Relaxed structures from a DFT study of Ge on As's site at the As core of the 30° Shockley partial in BAs (F-43m)

They can include metastable forms and reference structures, such as a clean host or a free molecule. Learned potentials proposed many of the starting structures, and made any amorphous part.

The defect in the dipole's cell (As287B288Ge, charge -1), relaxed in r2SCAN:
576
Lattice="18.0959 -16.6167 0.8433 17.1672 16.6167 -0.6945 0 0 13.5337" pbc="T T T"
As 10.554 7.95 -0.266
B 12.529 8.636 -0.168
B 24.251 8.639 -0.211
B 14.579 3.109 -0.057
As 14.529 5.18 -0.113
As 20.397 5.177 -0.092
B 16.484 5.868 -0.091
B 22.334 5.875 -0.137
As 16.466 7.939 -0.104
As 22.317 7.935 -0.146
B 18.421 8.626 -0.1
As 12.546 10.72 -0.147
As 18.428 10.697 -0.076
B 14.523 11.399 -0.085
B 20.38 11.384 -0.096
As 18.508 2.413 -0.02
B 20.442 3.109 -0.046
As 14.572 13.474 -0.017
As 20.408 13.455 -0.041
B 16.547 14.167 0.008
As 16.661 -0.353 0.088
B 12.799 0.341 0.077
B 18.591 0.341 0.067
B 22.654 -2.406 0.223
As 10.913 -0.392 0.152
B 10.94 -2.463 0.251
As 24.71 -5.853 0.379
B 9.052 -5.306 0.4
Ge 9.055 -3.282 0.397
As 26.687 -3.016 0.422
As 7.102 -5.936 0.498
B 26.682 -5.129 0.471
B 5.182 -2.474 0.608
As 5.232 -0.371 0.743
B 28.708 -2.373 0.775
B 3.347 0.351 0.827
As 34.775 -0.355 0.971
B 32.859 0.353 1.018
As 3.548 2.434 1.007
B 5.553 3.113 1.083
As 28.854 -0.294 1.155
As 5.595 5.191 1.157
B 29.114 3.186 1.296
As 29.139 5.235 1.323
B 7.581 5.856 1.32
B 25.251 5.915 1.444
As 25.24 7.963 1.449
B 9.566 8.662 1.39
As 9.648 2.359 1.499
As 27.181 2.524 1.487
As 11.564 5.17 1.496
As 23.321 5.195 1.541
As 13.517 7.945 1.54
As 21.434 2.421 1.646
B 11.607 3.091 1.564
B 23.359 3.129 1.583
As 17.47 5.175 1.61
B 13.529 5.867 1.558
B 19.416 5.865 1.6
As 19.397 7.933 1.588
B 15.482 8.631 1.583
B 21.343 8.622 1.557
As 15.495 10.706 1.608
As 21.346 10.685 1.576
B 17.458 11.393 1.626
B 21.531 0.35 1.729
As 15.575 2.412 1.661
B 17.519 3.105 1.66
As 17.499 13.467 1.688
B 19.458 14.161 1.678
B 17.751 -13.473 1.845
As 8.092 -0.579 1.756
As 13.747 -0.362 1.802
As 19.599 -0.349 1.761
As 25.397 -0.293 1.753
B 9.901 0.308 1.807
B 15.676 0.341 1.771
As 15.793 -14.172 1.854
As 17.798 -11.401 1.906
B 19.761 -10.712 1.924
As 19.778 -8.637 1.949
B 15.865 -7.943 1.946
As 15.849 -5.876 1.933
B 17.796 -5.184 1.922
As 11.91 -3.135 1.936
As 17.752 -3.113 1.873
B 13.839 -2.436 1.891
B 19.696 -2.42 1.87
B 13.914 -10.696 1.958
As 13.918 -8.634 1.976
B 21.743 -7.949 1.992
As 21.737 -5.87 1.974
B 11.94 -5.205 1.988
B 23.7 -5.172 2.036
As 23.667 -3.092 1.965
B 25.619 -2.356 2.022
As 25.695 -8.661 2.139
B 10.027 -7.979 2.084
As 10.009 -5.932 2.074
B 8.062 -2.571 2.085
As 27.678 -5.854 2.208
B 6.121 -5.25 2.211
B 27.167 0.571 2.174
As 6.135 -3.196 2.257
B 29.664 -5.192 2.376
B 6.351 0.32 2.41
As 29.706 -3.112 2.45
B 31.71 -2.44 2.526
As 2.386 -0.361 2.502
B 0.468 0.349 2.55
As 31.905 -0.354 2.695
B 30.028 0.35 2.776
As 6.554 2.385 2.768
As 30.081 2.454 2.927
B 28.17 5.921 3.038
B 8.577 3.029 3.092
B 26.208 3.288 3.139
As 8.578 5.137 3.057
As 26.207 5.292 3.132
As 10.553 7.952 3.118
B 10.554 5.854 3.151
B 22.343 5.875 3.245
As 22.322 7.938 3.236
B 12.528 8.638 3.217
B 24.267 8.629 3.171
As 12.543 10.724 3.24
As 12.619 2.4 3.305
As 24.326 2.459 3.279
B 14.572 3.102 3.329
B 20.45 3.108 3.336
As 14.524 5.175 3.271
As 20.403 5.177 3.29
B 16.481 5.865 3.292
As 16.464 7.937 3.279
B 18.42 8.626 3.283
As 18.429 10.698 3.306
B 14.52 11.4 3.303
B 20.383 11.385 3.286
As 20.414 13.459 3.342
B 18.613 0.343 3.446
B 24.361 0.369 3.391
As 18.515 2.414 3.362
As 14.565 13.476 3.374
B 16.539 14.167 3.397
As 18.703 -14.176 3.525
B 20.679 -13.478 3.55
As 16.681 -0.352 3.467
As 22.476 -0.336 3.459
B 12.74 0.33 3.481
B 14.849 -13.464 3.574
As 14.88 -11.395 3.628
As 20.733 -11.404 3.617
B 16.831 -10.706 3.609
As 16.841 -8.635 3.633
B 18.796 -7.946 3.637
As 18.783 -5.874 3.624
B 14.868 -5.189 3.626
B 20.738 -5.184 3.645
As 14.83 -3.121 3.58
As 20.694 -3.112 3.588
B 10.924 -2.462 3.637
B 16.764 -2.423 3.555
B 22.641 -2.406 3.611
As 10.808 -0.396 3.552
B 22.71 -10.723 3.679
As 11.005 -8.653 3.746
As 22.732 -8.639 3.701
B 12.944 -7.948 3.68
As 12.927 -5.886 3.666
B 24.707 -7.951 3.797
As 24.712 -5.854 3.762
B 9.03 -5.235 3.786
As 9.007 -3.167 3.78
As 26.702 -3.03 3.799
As 7.091 -5.93 3.879
B 26.688 -5.136 3.852
B 5.199 -2.481 3.988
B 27.229 0.566 3.997
B 28.736 -2.391 4.136
As 5.343 -0.393 4.098
B 3.416 0.34 4.183
As 34.75 -0.355 4.381
As 28.987 -0.318 4.416
B 32.829 0.352 4.431
As 3.56 2.427 4.382
B 5.559 3.106 4.455
As 5.599 5.187 4.536
B 29.134 3.193 4.646
As 27.213 2.515 4.717
As 29.146 5.237 4.697
B 7.583 5.854 4.701
B 9.565 8.663 4.775
As 9.621 2.352 4.888
B 11.594 3.081 4.949
As 11.558 5.164 4.88
As 23.319 5.197 4.933
B 13.526 5.862 4.942
B 25.25 5.917 4.856
As 13.515 7.941 4.923
As 25.239 7.964 4.853
B 21.342 8.619 4.94
As 25.525 -0.279 5.012
As 15.578 2.412 5.042
As 21.43 2.422 5.038
B 17.521 3.105 5.041
B 23.354 3.131 4.974
As 17.47 5.175 4.992
B 19.417 5.865 4.981
As 19.396 7.932 4.97
B 15.482 8.627 4.966
As 15.496 10.702 4.99
As 21.34 10.681 4.961
B 17.46 11.391 5.008
B 15.687 0.34 5.14
B 21.513 0.35 5.138
As 17.501 13.465 5.068
B 19.46 14.16 5.057
As 15.786 -14.173 5.246
B 17.747 -13.473 5.234
As 13.764 -0.362 5.167
As 19.589 -0.349 5.164
B 9.798 0.297 5.245
As 17.796 -11.401 5.292
B 13.918 -10.694 5.338
B 19.759 -10.71 5.309
As 19.779 -8.635 5.333
B 15.866 -7.943 5.33
As 15.849 -5.876 5.318
B 17.795 -5.184 5.307
As 11.914 -3.143 5.321
As 17.752 -3.114 5.259
As 23.68 -3.08 5.343
B 13.841 -2.434 5.263
B 19.694 -2.421 5.258
As 13.921 -8.632 5.359
B 21.745 -7.946 5.376
As 10.016 -5.932 5.445
As 21.74 -5.866 5.357
B 11.947 -5.211 5.367
B 23.707 -5.165 5.417
B 25.645 -2.344 5.385
As 25.695 -8.661 5.523
B 10.025 -7.98 5.451
B 8.048 -2.569 5.546
As 27.674 -5.852 5.595
B 6.115 -5.26 5.601
As 6.117 -3.21 5.649
B 29.657 -5.186 5.766
As 29.693 -3.101 5.846
B 31.69 -2.433 5.918
As 8.036 -0.565 5.909
As 2.415 -0.363 5.863
B 0.498 0.349 5.916
B 6.234 0.33 5.851
As 31.807 -0.341 6.11
B 29.857 0.383 6.198
As 6.529 2.394 6.162
As 30.032 2.464 6.318
As 8.573 5.139 6.443
B 28.175 5.911 6.418
B 8.568 3.032 6.481
B 26.269 3.118 6.511
As 26.242 5.201 6.509
B 10.552 5.852 6.535
As 10.553 7.95 6.501
B 22.337 5.877 6.63
As 22.319 7.938 6.62
B 12.528 8.636 6.599
B 24.259 8.639 6.556
As 12.545 10.72 6.62
B 24.512 0.382 6.739
As 12.628 2.401 6.685
As 18.508 2.413 6.747
As 24.348 2.442 6.654
B 14.577 3.105 6.71
B 20.443 3.11 6.721
As 14.526 5.177 6.654
As 20.398 5.178 6.674
B 16.483 5.865 6.676
As 16.464 7.937 6.663
B 18.42 8.624 6.667
As 18.425 10.696 6.691
B 14.522 11.398 6.682
B 20.378 11.382 6.671
As 14.57 13.474 6.75
As 20.402 13.453 6.727
As 22.558 -0.336 6.82
B 12.798 0.331 6.844
B 18.592 0.341 6.834
B 16.543 14.167 6.774
As 18.713 -14.176 6.904
B 20.687 -13.48 6.928
B 16.757 -2.424 6.937
As 10.904 -0.389 6.918
As 16.663 -0.352 6.855
B 14.826 -13.47 6.962
As 14.872 -11.398 7.013
As 20.737 -11.406 6.997
B 16.826 -10.708 6.994
As 16.841 -8.636 7.016
B 18.796 -7.946 7.021
As 18.785 -5.873 7.007
B 14.864 -5.19 7.01
B 20.742 -5.181 7.028
As 14.821 -3.12 6.964
As 20.702 -3.107 6.97
B 10.94 -2.474 7.022
B 22.656 -2.406 6.99
B 22.713 -10.726 7.061
As 10.998 -8.649 7.128
As 22.733 -8.641 7.083
B 12.941 -7.952 7.064
As 12.923 -5.888 7.055
As 24.71 -5.853 7.146
B 24.707 -7.951 7.18
B 9.054 -5.303 7.168
B 26.682 -5.129 7.238
As 9.051 -3.283 7.163
As 26.687 -3.016 7.189
As 7.091 -5.935 7.266
B 5.177 -2.478 7.376
B 28.708 -2.373 7.541
As 5.229 -0.375 7.51
B 3.344 0.349 7.595
As 34.774 -0.355 7.738
B 32.858 0.353 7.785
As 3.547 2.433 7.774
As 28.854 -0.294 7.922
B 5.553 3.11 7.85
As 5.595 5.189 7.924
B 29.115 3.185 8.062
As 29.139 5.233 8.089
B 7.581 5.855 8.087
B 25.252 5.914 8.211
As 25.24 7.962 8.218
B 9.566 8.662 8.157
As 9.648 2.362 8.267
As 27.181 2.523 8.254
B 11.607 3.09 8.332
B 23.359 3.129 8.35
As 11.564 5.169 8.262
As 23.322 5.195 8.308
B 13.529 5.866 8.325
As 13.516 7.945 8.307
B 21.343 8.621 8.325
As 21.343 10.684 8.344
As 15.574 2.412 8.428
As 21.434 2.422 8.413
B 17.519 3.104 8.426
As 17.47 5.175 8.377
B 19.417 5.865 8.366
As 19.397 7.933 8.355
B 15.482 8.63 8.35
As 15.494 10.705 8.375
B 17.457 11.393 8.393
B 19.452 14.16 8.444
As 8.095 -0.57 8.515
As 19.6 -0.348 8.528
As 25.398 -0.293 8.52
B 15.677 0.341 8.537
B 21.532 0.35 8.495
As 17.496 13.467 8.453
As 15.792 -14.172 8.621
B 17.751 -13.474 8.612
As 17.753 -3.113 8.639
B 19.697 -2.42 8.636
As 13.747 -0.362 8.571
B 9.905 0.31 8.578
As 17.798 -11.402 8.673
B 13.914 -10.697 8.725
B 19.761 -10.712 8.691
As 13.919 -8.634 8.743
As 19.779 -8.637 8.716
B 15.865 -7.944 8.712
As 15.849 -5.876 8.701
As 21.737 -5.87 8.741
B 17.796 -5.184 8.689
As 11.911 -3.142 8.72
As 23.667 -3.092 8.732
B 13.838 -2.434 8.653
B 10.024 -7.979 8.845
B 21.743 -7.949 8.759
B 11.945 -5.21 8.758
B 23.7 -5.172 8.803
B 8.075 -2.576 8.844
B 25.62 -2.356 8.789
As 25.694 -8.661 8.906
As 10.014 -5.929 8.856
B 27.167 0.571 8.941
As 27.677 -5.854 8.975
B 6.12 -5.254 8.983
As 6.13 -3.202 9.021
B 29.664 -5.192 9.143
As 29.705 -3.112 9.218
B 6.347 0.312 9.18
B 31.709 -2.44 9.293
As 2.384 -0.362 9.269
B 0.466 0.349 9.317
As 31.904 -0.354 9.462
B 30.028 0.35 9.543
As 6.556 2.382 9.536
As 30.081 2.454 9.694
As 8.578 5.137 9.825
B 28.17 5.922 9.801
B 8.579 3.027 9.863
B 26.208 3.288 9.906
As 26.207 5.292 9.899
B 10.554 5.854 9.918
As 10.553 7.952 9.885
B 24.267 8.63 9.94
As 24.326 2.459 10.046
As 14.524 5.175 10.038
B 22.343 5.875 10.012
As 16.464 7.937 10.046
As 22.322 7.938 10.004
B 12.528 8.638 9.984
As 12.543 10.724 10.007
As 12.619 2.4 10.073
As 18.515 2.414 10.129
B 14.572 3.102 10.096
B 20.45 3.108 10.103
As 20.403 5.177 10.057
B 16.481 5.865 10.059
B 18.42 8.626 10.05
As 18.429 10.697 10.073
B 14.52 11.4 10.07
B 20.383 11.385 10.055
As 14.564 13.476 10.141
As 20.413 13.458 10.104
As 16.681 -0.351 10.234
As 22.476 -0.336 10.226
B 12.74 0.331 10.249
B 18.613 0.343 10.212
B 24.361 0.369 10.158
B 16.538 14.167 10.164
As 18.703 -14.176 10.292
B 14.849 -13.463 10.341
B 20.679 -13.478 10.317
As 14.83 -3.12 10.346
B 16.764 -2.423 10.317
As 10.808 -0.396 10.327
As 14.88 -11.395 10.396
As 20.733 -11.405 10.384
B 16.83 -10.706 10.376
B 22.71 -10.723 10.446
As 16.841 -8.635 10.4
B 12.944 -7.948 10.447
B 18.796 -7.946 10.404
As 12.928 -5.886 10.441
As 18.783 -5.874 10.391
B 14.868 -5.189 10.392
B 20.738 -5.184 10.412
As 20.694 -3.112 10.355
B 10.925 -2.462 10.415
B 22.641 -2.406 10.377
As 11.005 -8.652 10.511
As 22.732 -8.639 10.467
As 24.712 -5.854 10.529
B 24.707 -7.951 10.564
B 9.031 -5.234 10.562
B 26.688 -5.136 10.619
As 9.008 -3.166 10.565
As 26.702 -3.03 10.566
As 7.091 -5.929 10.653
B 5.197 -2.482 10.759
B 27.229 0.566 10.764
B 28.736 -2.39 10.903
As 5.343 -0.394 10.872
B 3.416 0.34 10.949
As 34.75 -0.355 11.148
As 3.561 2.427 11.149
As 28.987 -0.317 11.183
B 32.828 0.352 11.198
B 5.56 3.104 11.224
As 5.599 5.187 11.302
B 29.134 3.194 11.412
As 27.213 2.515 11.484
As 29.145 5.239 11.463
B 7.583 5.854 11.468
B 9.565 8.663 11.542
As 11.559 5.164 11.647
B 25.25 5.918 11.623
As 25.24 7.965 11.622
As 9.623 2.35 11.658
B 11.595 3.082 11.717
B 23.353 3.131 11.741
As 23.319 5.197 11.701
B 13.526 5.863 11.709
B 19.417 5.865 11.748
As 13.516 7.942 11.69
As 19.396 7.932 11.737
B 15.483 8.628 11.733
B 21.341 8.62 11.708
As 21.343 10.682 11.729
As 25.524 -0.278 11.779
As 15.578 2.413 11.809
As 21.429 2.422 11.805
B 17.521 3.105 11.808
As 17.471 5.175 11.759
As 15.497 10.703 11.757
B 17.461 11.392 11.775
As 17.504 13.466 11.834
B 19.463 14.16 11.824
As 13.764 -0.361 11.936
As 19.588 -0.349 11.931
B 15.687 0.341 11.906
B 21.512 0.349 11.904
As 15.785 -14.172 12.012
B 17.746 -13.473 12.001
As 17.75 -3.114 12.025
B 13.842 -2.435 12.025
B 19.693 -2.421 12.024
B 9.798 0.296 12.019
As 17.795 -11.401 12.059
B 13.918 -10.693 12.104
B 19.759 -10.71 12.076
As 13.92 -8.632 12.127
As 19.779 -8.635 12.1
B 15.866 -7.942 12.096
B 21.744 -7.946 12.143
As 15.848 -5.875 12.086
As 21.74 -5.866 12.124
B 11.942 -5.207 12.136
B 17.795 -5.184 12.074
As 11.917 -3.137 12.103
As 23.68 -3.08 12.11
B 10.027 -7.98 12.212
As 10.012 -5.934 12.226
B 23.706 -5.165 12.184
B 25.645 -2.344 12.152
As 25.695 -8.662 12.289
B 8.037 -2.558 12.299
As 27.674 -5.852 12.362
B 6.116 -5.256 12.373
As 6.124 -3.205 12.413
B 29.658 -5.186 12.533
As 29.693 -3.101 12.613
As 2.416 -0.362 12.63
B 6.241 0.337 12.621
B 31.691 -2.433 12.685
As 8.035 -0.577 12.669
B 0.499 0.35 12.682
As 31.807 -0.341 12.877
As 6.53 2.395 12.931
B 29.857 0.384 12.965
As 30.032 2.466 13.084
B 8.568 3.033 13.249
As 8.574 5.138 13.211
B 28.175 5.912 13.184
B 26.269 3.119 13.278
As 26.242 5.202 13.276
B 10.552 5.853 13.302
As 24.348 2.442 13.421
B 24.511 0.382 13.506
As 12.632 2.406 13.452
As 22.558 -0.336 13.587
As 18.714 -14.176 13.671
B 14.826 -13.47 13.729
B 20.687 -13.479 13.695
As 14.819 -3.12 13.731
As 20.701 -3.107 13.736
B 16.755 -2.424 13.704
As 14.871 -11.398 13.78
As 20.737 -11.405 13.764
B 16.826 -10.708 13.761
B 22.713 -10.726 13.827
As 16.84 -8.636 13.783
As 22.733 -8.641 13.849
B 12.94 -7.95 13.831
B 18.796 -7.945 13.787
As 12.921 -5.886 13.821
As 18.785 -5.872 13.774
B 14.862 -5.189 13.776
B 20.741 -5.181 13.795
As 10.996 -8.648 13.895
B 24.707 -7.951 13.946
